DFT results

According to ωB97M-V//ωB97X-D3(BJ), the gas-phase dissociation HCOOMe⁺ → CH3OCO⁺ + H (parent molecule: methyl formate) (remark: not checked against measurements) has a fragmentation energy at 0 K of 0.88 eV.

At the ωB97M-V//ωB97X-D3(BJ) level, the gas-phase dissociation CClBrI⁻ → CClI + Br⁻ (remark: not checked against measurements) shows a fragmentation energy at 0 K of 1.31 eV.